HSE06 gives a defect pair of a fluorine interstitial and gallium-site boron (F<sub>i</sub>–B<sub>Ga</sub>) in hexagonal GaN (charge 0, spin 1/2, about Cs symmetry, nucleus: Ga with 4 N at 1.90 to 1.96 Å, 4.41 Å from the atom with the most spin, mean of 2 alike) a quadrupole coupling eQVzz/h of ⁶⁹Ga of 7.07 MHz, a field-gradient asymmetry η of 0.61, a net spin on the atom (in its Voronoi cell) of 0.005 electrons, a net s spin on the atom (in its PAW sphere) of 0.001 electrons, a net p spin on the atom (in its PAW sphere) of 0.005 electrons and a net d spin on the atom (in its PAW sphere) of 0.001 electrons.